Within transition-state theory on PBEsol, an Au adatom on Pd(100) (remark: the same calculation in r2SCAN+rVV10 missed its lab check on barriers; the prefactor is assumed, and may be tenfold off) is found to have a rate per path of exchange with a surface atom (25 °C) of 5e-05 s⁻¹, a rate per path of exchange with a surface atom (100 °C) of 0.11 s⁻¹, a rate per path of exchange with a surface atom (250 °C) of 710 s⁻¹ and a rate per path of exchange with a surface atom (400 °C) of 92000 s⁻¹.
Within PBEsol (partly with r2SCAN force constants) + T-matrix and Boltzmann transport, platinum at an interstitial site in zincblende indium monophosphide (uncharged) (remark: the same calculation in r2SCAN missed its lab check; rough, as it's largely extrapolated to long waves; from a small supercell, whose images affect the defect strongly; rough, as an atom is too loosely held to be harmonic) is found to have a lattice thermal conductivity at 300 K (1e21 defects/cm³) of 3.57 W/(m K).